First-principles data

At the phonons alone in r2SCAN, at 300 K level, tetragonal Al6 Ti1 W1 (P4/mmm) shows a mean free path of conduction electrons at 300 K with the r2SCAN meta-GGA of 11.9 nm.